DFT results

Crystal & Space group & Functional & Result & measured \\
\hline
trigonal Al$_{2}$CS (0001) surface & P$\bar{3}$m1 & r2SCAN meta-GGA & ionization potential 5.84 eV & - \\
rhombohedral Be$_{4}$BO$_{4}$N & R3m & HSEsol & computed band gap 8.32 eV & - \\
monoclinic MoK$_{3}$O$_{5}$ & P2$_{1}$/c & r2SCAN+U & density 2.87 g/cm³; energy above competing phases 91 meV/atom & - \\
hexagonal Pt$_{2}$Te & P6$_{3}$/mmc & r2SCAN meta-GGA & shear modulus 48 GPa; Young's modulus 132 GPa & - \\
D88 pentatitanium trisilicide & - & DFT (PBEsol) & formation energy -0.83 eV/atom & formation enthalpy -138.4 kcal/mol, or -0.7502 eV/atom (298 K) \\
Hg3Sb4Te4F28 & P-1 & r2SCAN+rVV10 & density 5.59 g/cm³; energy above competing phases 48 meV/atom; cohesive energy 3.39 eV/atom & - \\
orthorhombic SnAl$_{4}$InRh$_{6}$ & Immm & r2SCAN meta-GGA & volume 14.5 Å³/atom & - \\
Nb5Ge2P & I4/mcm & r2SCAN meta-GGA & magnetic moment 0.00 μB/atom & - \\
O3-type sodium cobalt oxide & - & r2SCAN+U & mean surface energy of the equilibrium shape 1.19 J/m²; share of the equilibrium shape on its main form of face 89 %; flatness of the equilibrium shape 1.01; elongation of the equilibrium shape 1; sphericity of the equilibrium shape 0.83; formation energy of a 5 nm particle -1.433 eV per atom & - \\
tetragonal Cu$_{2}$Hf$_{4}$KSi$_{4}$P$_{2}$Se$_{2}$F & I4/mmm & r2SCAN+rVV10 & formation energy -1.13 eV/atom & - \\
tetragonal VLi$_{3}$Se$_{4}$ & I$\bar{4}$2m & r2SCAN meta-GGA & magnetic moment 0.00 μB/atom & - \\
cubic SnMg$_{6}$O$_{8}$ & Fm$\bar{3}$m & HSE06 hybrid DFT & computed band gap 5.61 eV & - \\
monoclinic SnLa$_{3}$CsTe$_{3}$ (101) surface & P2$_{1}$/m & r2SCAN+rVV10 & surface energy 0.50 J/m2 & - \\
monoclinic ZnCu$_{2}$SiSe$_{2}$S$_{2}$ & C2 & r2SCAN meta-GGA & magnetic moment 0.00 μB/atom & - \\
trigonal MgBaO$_{2}$ (11$\bar{2}$1) surface & P3$_{1}$21 & r2SCAN meta-GGA & surface energy 1.09 J/m2 & - \\
monoclinic Ga$_{3}$Te$_{2}$Se (011) surface & Cm & r2SCAN+rVV10 & surface energy 0.50 J/m2 & - \\